Calculated properties

Q: What does CCSD(T)//ωB97X-D3(BJ) give for the gas-phase DEA reaction BCl₂(OH) + e⁻ → BCl(OH) + Cl⁻ (remark: not checked against measurements)?
A: The E_th (thermochemical, 0 K) is 1.59 eV.

Task: estimate the PBE0-D3(BJ)//ωB97X-D3(BJ) result for the GaF₂(CO)⁺ + F + 2e⁻ channel in electron ionization of gaseous GaF₃(CO) (remark: not checked against measurements).
Answer: E_th (thermochemical, 0 K) 13.39 eV

Q: What does B2GP-PLYP-D3(BJ)//ωB97X-D3(BJ) give for the gas-phase dissociative ionization e⁻ + Zr(tBu)Cl3 → Zr(tBu)Cl2 + Cl⁺ + 2 e⁻ (remark: not checked against measurements)?
A: The E_th (thermochemical, 0 K) is 18.03 eV.

Task: estimate the PBE0-D3(BJ)//ωB97X-D3(BJ) result for the gas-phase dissociative ionization e⁻ + HfF(NMe2)2 → Hf(NMe2)2 + F⁺ + 2 e⁻ (remark: not checked against measurements).
Answer: E_th (thermochemical, 0 K) 24.17 eV

Q: What does PBE0-D3(BJ)//ωB97X-D3(BJ) give for the gas-phase dissociative ionization e⁻ + ZrCpMe3 → ZrCpMe2 + CH3⁺ + 2 e⁻ (remark: not checked against measurements)?
A: The E_th (thermochemical, 0 K) is 12.98 eV.

Task: estimate the r2SCAN-D4//ωB97X-D3(BJ) result for the gas-phase dissociative ionization e⁻ + ZnEt2(py) → ZnEt2⁺ + pyridine + 2 e⁻ (py: pyridine) (remark: not checked against measurements).
Answer: E_th (thermochemical, 0 K) 8.25 eV

Q: What does PBE0-D3(BJ)//ωB97X-D3(BJ) give for the gas-phase dissociative electron attachment e⁻ + tBuF → tBu⁻ + F (parent molecule: tert-butyl fluoride) (remark: not checked against measurements)?
A: The E_th (thermochemical, 0 K) is 4.99 eV.

Q: What does B2GP-PLYP-D3(BJ)//ωB97X-D3(BJ) give for the gas-phase dissociative electron attachment e⁻ + MoCl4(NMe2) → MoCl3(NMe2)⁻ + Cl (remark: not checked against measurements; spin-contaminated)?
A: The E_th (thermochemical, 0 K) is 0.28 eV.